When Mo2CoIr5 (Amm2, #38) is calculated with DFT-r2SCAN, the magnetic moment is 0.00 Bohr magnetons per atom.

When La7Pd2S2 (Imm2, #44) is calculated with DFT-r2SCAN, the magnetic moment is 0.00 Bohr magnetons per atom.